Simulation summary

Calculations on a neutral Ba atom interacting with a neutral Tl atom in vacuum (pair energy minus the sum of the isolated-atom energies, lowest state found) with scalar-relativistic LDA (remark: not checked against measurements) yield an interaction energy at a separation of 0.4 Å of 9396.3 eV, an interaction energy at a separation of 0.45 Å of 6601.2 eV, an interaction energy at a separation of 0.5 Å of 4794.6 eV, an interaction energy at a separation of 0.6 Å of 2661.3 eV, an interaction energy at a separation of 0.7 Å of 1543.3 eV and an interaction energy at a separation of 0.8 Å of 942.3 eV.
With scalar-relativistic PBE0, we obtain for a neutral Ne atom interacting with a neutral Y atom in vacuum (pair energy minus the sum of the isolated-atom energies, lowest state found) (remark: not checked against measurements) an interaction energy at a separation of 3 Å of 0.094 eV and an interaction energy at a separation of 3.25 Å of 0.049 eV.
With scalar-relativistic PBE0, we obtain for a neutral B atom interacting with a neutral Na atom in vacuum (pair energy minus the sum of the isolated-atom energies, lowest state found) (remark: not checked against measurements) an interaction energy at a separation of 0.25 Å of 884.6 eV, an interaction energy at a separation of 0.3 Å of 627.1 eV, an interaction energy at a separation of 0.35 Å of 454.8 eV, an interaction energy at a separation of 0.4 Å of 331.5 eV, an interaction energy at a separation of 0.45 Å of 242.9 eV and an interaction energy at a separation of 0.5 Å of 179.5 eV.
With scalar-relativistic MP2, we obtain for an isolated pair of neutral Au and Hg atoms (lowest electronic state found, relative to the separate atoms) (remark: not checked against measurements) an interaction energy at a separation of 1.5 Å of 44.96 eV, an interaction energy at a separation of 1.6 Å of 28.74 eV, an interaction energy at a separation of 1.8 Å of 11.04 eV, an interaction energy at a separation of 2 Å of 3.552 eV, an interaction energy at a separation of 2.2 Å of 0.596 eV and an interaction energy at a separation of 2.4 Å of -0.402 eV.
With scalar-relativistic LDA, we obtain for a neutral Al atom interacting with a neutral Xe atom in vacuum (pair energy minus the sum of the isolated-atom energies, lowest state found) (remark: not checked against measurements) an interaction energy at a separation of 3.25 Å of -0.164 eV and an interaction energy at a separation of 3.5 Å of -0.154 eV.
Calculations on a neutral Ar atom interacting with a neutral Ag atom in vacuum (pair energy minus the sum of the isolated-atom energies, lowest state found) with scalar-relativistic Hartree-Fock (remark: not checked against measurements) yield an interaction energy at a separation of 0.6 Å of 893.7 eV, an interaction energy at a separation of 0.7 Å of 535.4 eV, an interaction energy at a separation of 0.8 Å of 318.0 eV, an interaction energy at a separation of 0.9 Å of 195.2 eV, an interaction energy at a separation of 1 Å of 125.0 eV and an interaction energy at a separation of 1.1 Å of 82.87 eV.
With scalar-relativistic ωB97M-V, we obtain for an isolated pair of neutral Ti and Xe atoms (lowest electronic state found, relative to the separate atoms) (remark: not checked against measurements) an interaction energy at a separation of 0.25 Å of 11879.4 eV, an interaction energy at a separation of 0.3 Å of 7645.0 eV, an interaction energy at a separation of 0.35 Å of 5169.1 eV, an interaction energy at a separation of 0.4 Å of 3643.0 eV, an interaction energy at a separation of 0.45 Å of 2656.5 eV and an interaction energy at a separation of 0.5 Å of 1963.4 eV.
Calculations on a pair of neutral Fe atoms in vacuum (pair energy minus the sum of the isolated-atom energies, lowest state found) with scalar-relativistic Hartree-Fock (remark: not checked against measurements) yield an interaction energy at a separation of 0.25 Å of 7372.9 eV, an interaction energy at a separation of 0.3 Å of 4741.0 eV, an interaction energy at a separation of 0.35 Å of 3221.2 eV, an interaction energy at a separation of 0.4 Å of 2287.0 eV, an interaction energy at a separation of 0.45 Å of 1599.8 eV and an interaction energy at a separation of 0.5 Å of 1111.4 eV.
With scalar-relativistic Hartree-Fock, we obtain for a neutral As atom interacting with a neutral Ba atom in vacuum (pair energy minus the sum of the isolated-atom energies, lowest state found) (remark: not checked against measurements) an interaction energy at a separation of 1.3 Å of 73.13 eV, an interaction energy at a separation of 1.4 Å of 50.58 eV, an interaction energy at a separation of 1.5 Å of 34.97 eV, an interaction energy at a separation of 1.6 Å of 24.24 eV, an interaction energy at a separation of 1.8 Å of 11.77 eV and an interaction energy at a separation of 2 Å of 5.534 eV.
With scalar-relativistic CCSD(T), we obtain for a neutral Li atom interacting with a neutral Ba atom in vacuum (pair energy minus the sum of the isolated-atom energies, lowest state found) (remark: not checked against measurements) an interaction energy at a separation of 0.9 Å of 68.41 eV, an interaction energy at a separation of 1 Å of 48.23 eV, an interaction energy at a separation of 1.1 Å of 34.57 eV, an interaction energy at a separation of 1.2 Å of 24.88 eV, an interaction energy at a separation of 1.3 Å of 17.92 eV and an interaction energy at a separation of 1.4 Å of 12.94 eV.
Calculations on a neutral B atom interacting with a neutral Zr atom in vacuum (pair energy minus the sum of the isolated-atom energies, lowest state found) with scalar-relativistic ωB97M-V (remark: not checked against measurements) yield an interaction energy at a separation of 0.125 Å of 9355.6 eV, an interaction energy at a separation of 0.15 Å of 6753.3 eV, an interaction energy at a separation of 0.2 Å of 3930.6 eV, an interaction energy at a separation of 0.25 Å of 2551.2 eV, an interaction energy at a separation of 0.3 Å of 1737.6 eV and an interaction energy at a separation of 0.35 Å of 1201.5 eV.
Calculations on a neutral Fe atom interacting with a neutral Cu atom in vacuum (pair energy minus the sum of the isolated-atom energies, lowest state found) with scalar-relativistic PBE0 (remark: not checked against measurements) yield an interaction energy at a separation of 1.2 Å of 29.95 eV, an interaction energy at a separation of 1.3 Å of 18.91 eV, an interaction energy at a separation of 1.4 Å of 11.53 eV, an interaction energy at a separation of 1.5 Å of 6.900 eV, an interaction energy at a separation of 1.6 Å of 3.928 eV and an interaction energy at a separation of 1.8 Å of 0.720 eV.
With scalar-relativistic ωB97M-V, we obtain for a neutral Be atom interacting with a neutral In atom in vacuum (pair energy minus the sum of the isolated-atom energies, lowest state found) (remark: not checked against measurements) an interaction energy at a separation of 0.4 Å of 794.3 eV, an interaction energy at a separation of 0.45 Å of 584.0 eV, an interaction energy at a separation of 0.5 Å of 442.5 eV, an interaction energy at a separation of 0.6 Å of 267.3 eV, an interaction energy at a separation of 0.7 Å of 161.5 eV and an interaction energy at a separation of 0.8 Å of 99.01 eV.
Calculations on an isolated pair of neutral Sc and I atoms (lowest electronic state found, relative to the separate atoms) with scalar-relativistic CCSD(T) (remark: not checked against measurements) yield an interaction energy at a separation of 0.7 Å of 632.2 eV, an interaction energy at a separation of 0.8 Å of 403.2 eV, an interaction energy at a separation of 0.9 Å of 270.3 eV, an interaction energy at a separation of 1 Å of 185.4 eV, an interaction energy at a separation of 1.1 Å of 127.0 eV and an interaction energy at a separation of 1.2 Å of 86.29 eV.
With scalar-relativistic CCSD(T), we obtain for a neutral Al atom interacting with a neutral V atom in vacuum (pair energy minus the sum of the isolated-atom energies, lowest state found) (remark: not checked against measurements) an interaction energy at a separation of 0.15 Å of 10384.1 eV, an interaction energy at a separation of 0.2 Å of 5931.4 eV, an interaction energy at a separation of 0.25 Å of 3746.6 eV, an interaction energy at a separation of 0.3 Å of 2562.8 eV, an interaction energy at a separation of 0.35 Å of 1761.4 eV and an interaction energy at a separation of 0.4 Å of 1226.6 eV.
Calculations on a neutral B atom interacting with a neutral Te atom in vacuum (pair energy minus the sum of the isolated-atom energies, lowest state found) with scalar-relativistic r2SCAN (remark: not checked against measurements) yield an interaction energy at a separation of 0.45 Å of 773.4 eV, an interaction energy at a separation of 0.5 Å of 582.5 eV, an interaction energy at a separation of 0.6 Å of 336.8 eV, an interaction energy at a separation of 0.7 Å of 201.6 eV, an interaction energy at a separation of 0.8 Å of 125.5 eV and an interaction energy at a separation of 0.9 Å of 80.85 eV.
Calculations on a neutral H atom interacting with a neutral Bi atom in vacuum (pair energy minus the sum of the isolated-atom energies, lowest state found) with scalar-relativistic LDA (remark: not checked against measurements; lacks spin-orbit coupling, which matters here) yield an interaction energy at a separation of 0.5 Å of 150.8 eV, an interaction energy at a separation of 0.6 Å of 86.50 eV, an interaction energy at a separation of 0.7 Å of 51.84 eV, an interaction energy at a separation of 0.8 Å of 31.62 eV, an interaction energy at a separation of 0.9 Å of 19.07 eV and an interaction energy at a separation of 1 Å of 11.01 eV.
Calculations on a neutral Ag atom interacting with a neutral Sb atom in vacuum (pair energy minus the sum of the isolated-atom energies, lowest state found) with scalar-relativistic ωB97M-V (remark: not checked against measurements) yield an interaction energy at a separation of 1.4 Å of 47.01 eV, an interaction energy at a separation of 1.5 Å of 29.93 eV, an interaction energy at a separation of 1.6 Å of 18.86 eV, an interaction energy at a separation of 1.8 Å of 6.862 eV, an interaction energy at a separation of 2 Å of 1.646 eV and an interaction energy at a separation of 2.2 Å of -0.579 eV.
Calculations on an isolated pair of neutral Ne and Ca atoms (lowest electronic state found, relative to the separate atoms) with scalar-relativistic LDA (remark: not checked against measurements) yield an interaction energy at a separation of 2.6 Å of 0.094 eV, an interaction energy at a separation of 2.8 Å of 0.048 eV, an interaction energy at a separation of 3 Å of 0.017 eV, an interaction energy at a separation of 3.25 Å of -0.008 eV and an interaction energy at a separation of 3.5 Å of -0.021 eV.
Calculations on an isolated pair of neutral B and Mg atoms (lowest electronic state found, relative to the separate atoms) with scalar-relativistic r2SCAN (remark: not checked against measurements) yield an interaction energy at a separation of 2.2 Å of -0.828 eV.
Calculations on a neutral F atom interacting with a neutral Ge atom in vacuum (pair energy minus the sum of the isolated-atom energies, lowest state found) with scalar-relativistic CCSD(T) (remark: not checked against measurements) yield an interaction energy at a separation of 0.15 Å of 9671.6 eV, an interaction energy at a separation of 0.2 Å of 5528.5 eV, an interaction energy at a separation of 0.25 Å of 3524.9 eV, an interaction energy at a separation of 0.3 Å of 2349.8 eV, an interaction energy at a separation of 0.35 Å of 1584.5 eV and an interaction energy at a separation of 0.4 Å of 1098.8 eV.
With scalar-relativistic PBE0, we obtain for an isolated pair of neutral Y and Cs atoms (lowest electronic state found, relative to the separate atoms) (remark: not checked against measurements) an interaction energy at a separation of 0.35 Å of 8303.1 eV, an interaction energy at a separation of 0.4 Å of 5691.5 eV, an interaction energy at a separation of 0.45 Å of 4079.4 eV, an interaction energy at a separation of 0.5 Å of 3034.4 eV, an interaction energy at a separation of 0.6 Å of 1759.9 eV and an interaction energy at a separation of 0.7 Å of 1036.2 eV.
Calculations on an isolated pair of neutral Ar and Mo atoms (lowest electronic state found, relative to the separate atoms) with scalar-relativistic ωB97M-V (remark: not checked against measurements) yield an interaction energy at a separation of 2 Å of 2.900 eV, an interaction energy at a separation of 2.2 Å of 1.641 eV, an interaction energy at a separation of 2.4 Å of 0.860 eV, an interaction energy at a separation of 2.6 Å of 0.476 eV, an interaction energy at a separation of 2.8 Å of 0.280 eV and an interaction energy at a separation of 3 Å of 0.175 eV.
Calculations on a neutral Zr atom interacting with a neutral Bi atom in vacuum (pair energy minus the sum of the isolated-atom energies, lowest state found) with scalar-relativistic LDA (remark: not checked against measurements) yield an interaction energy at a separation of 0.8 Å of 749.2 eV, an interaction energy at a separation of 0.9 Å of 462.1 eV and an interaction energy at a separation of 1 Å of 294.8 eV.
Calculations on a neutral S atom interacting with a neutral Y atom in vacuum (pair energy minus the sum of the isolated-atom energies, lowest state found) with scalar-relativistic PBE0 (remark: not checked against measurements) yield an interaction energy at a separation of 1.8 Å of -1.271 eV and an interaction energy at a separation of 2 Å of -4.464 eV.
With scalar-relativistic CCSD(T), we obtain for an isolated pair of neutral Nb and I atoms (lowest electronic state found, relative to the separate atoms) (remark: not checked against measurements) an interaction energy at a separation of 2.4 Å of -3.007 eV.
With scalar-relativistic Hartree-Fock, we obtain for an isolated pair of neutral Li and Mg atoms (lowest electronic state found, relative to the separate atoms) (remark: not checked against measurements) an interaction energy at a separation of 1.2 Å of 9.340 eV, an interaction energy at a separation of 1.3 Å of 7.409 eV, an interaction energy at a separation of 1.4 Å of 5.968 eV, an interaction energy at a separation of 1.5 Å of 4.838 eV, an interaction energy at a separation of 1.6 Å of 3.928 eV and an interaction energy at a separation of 1.8 Å of 2.587 eV.
With scalar-relativistic MP2, we obtain for a neutral Au atom interacting with a neutral Bi atom in vacuum (pair energy minus the sum of the isolated-atom energies, lowest state found) (remark: not checked against measurements; lacks spin-orbit coupling, which matters here) an interaction energy at a separation of 2 Å of 2.030 eV, an interaction energy at a separation of 2.2 Å of -1.031 eV and an interaction energy at a separation of 2.4 Å of -2.032 eV.
Calculations on a neutral Ge atom interacting with a neutral Hg atom in vacuum (pair energy minus the sum of the isolated-atom energies, lowest state found) with scalar-relativistic PBE0 (remark: not checked against measurements) yield an interaction energy at a separation of 2.4 Å of -0.453 eV.
Calculations on an isolated pair of neutral Mg and Nb atoms (lowest electronic state found, relative to the separate atoms) with scalar-relativistic CCSD(T) (remark: not checked against measurements) yield an interaction energy at a separation of 0.9 Å of 142.0 eV, an interaction energy at a separation of 1 Å of 97.54 eV, an interaction energy at a separation of 1.1 Å of 66.18 eV, an interaction energy at a separation of 1.2 Å of 44.52 eV, an interaction energy at a separation of 1.3 Å of 29.95 eV and an interaction energy at a separation of 1.4 Å of 20.33 eV.
With scalar-relativistic ωB97M-V, we obtain for a neutral Cr atom interacting with a neutral Hf atom in vacuum (pair energy minus the sum of the isolated-atom energies, lowest state found) (remark: not checked against measurements) an interaction energy at a separation of 0.7 Å of 639.6 eV, an interaction energy at a separation of 0.8 Å of 358.8 eV and an interaction energy at a separation of 0.9 Å of 205.6 eV.
Calculations on a neutral He atom interacting with a neutral Cl atom in vacuum (pair energy minus the sum of the isolated-atom energies, lowest state found) with scalar-relativistic PBE0 (remark: not checked against measurements) yield an interaction energy at a separation of 1.2 Å of 5.911 eV, an interaction energy at a separation of 1.3 Å of 4.181 eV, an interaction energy at a separation of 1.4 Å of 2.946 eV, an interaction energy at a separation of 1.5 Å of 2.067 eV, an interaction energy at a separation of 1.6 Å of 1.443 eV and an interaction energy at a separation of 1.8 Å of 0.693 eV.